Calculated properties

krypton in P6₃/mmc, #194
functional: rVV10
mean atomic volume: 42.3 Å³ per atom

D019 WCo3 in P63/mmc
functional: HSE06
total magnetic moment per atom: 0.64 μB/atom